Computed values

At the M06-SX level, Bi substituting for Sn in ilmenite CdSnO3 (space group R-3) (1 in 8) shows a calculated maximum bandgap in the neighbourhood of the Fermi energy of 1.363 eV, a calculated occupied-unoccupied gap of 0.451 eV, a net spin magnetisation per cell of 1 μB and a maximum spin magnetic moment on a single atom of 0.184 μB. As measured, undoped CdSnO3 (ilmenite, R-3) has a band gap of 3.07 eV.